rev-vdW-DF2 gives the (11-20) surface of Ge6SiC [R3m] (5.7 Å film) (remark: doubtful: it includes the strain energy of another functional's geometry) a specific surface energy of 0.77 J m⁻².
DFT (LDA) predicts that IrSbP(010) [P2₁/c] (6.2 Å thick layer) (remark: doubtful: it includes the strain energy of another functional's geometry) has a specific surface energy of 1.61 J m⁻².
DFT-PBEsol predicts that PbHg₄Se₅(100) [Imm2] (4.4 Å thick layer) has a specific surface energy of 0.16 J m⁻².
DFT-r2SCAN predicts that BaAl₂S₄(100) [I422] (7.7 Å thick layer) has a specific surface energy of 0.26 J m⁻².